Compound	Case	Theory	Remark	Eth (thermochemical, 0 K) [eV]
electron-attachment-induced fragmentation of vapor-phase ZnI₂ into ZnI⁻ and neutral I	-	CCSD(T)//ωB97X-D3(BJ)	not checked against measurements	0.90
the gas-phase ion-pair formation e⁻ + Zr(NMe2)2 → Zr(NMe2)⁺ (rearranged) + NMe2⁻ + e⁻	-	PBE0-D3(BJ)//ωB97X-D3(BJ)	not checked against measurements; a ground state's spin is unsure	8.96
the gas-phase dissociative electron attachment e⁻ + Cu(acac)(SMe2) → Cu(SMe2) + acac⁻	acac: acetylacetonato	PBE0-D3(BJ)//ωB97X-D3(BJ)	not checked against measurements	1.37
CH₃⁺ formation from gas-phase CH₃Br (e⁻ + CH₃Br → CH₃⁺ + Br + 2e⁻)	-	B2GP-PLYP-D3(BJ)//ωB97X-D3(BJ)	this method's mean absolute error is over its lab check's limit	12.62